First-principles data

According to r2SCAN, the (0 0 1) surface plane of VNiP (No. 62) (terminated by V over P) has a perpendicular relaxation of the outermost vanadium atoms away from the slab's central plane of -0.16 Å.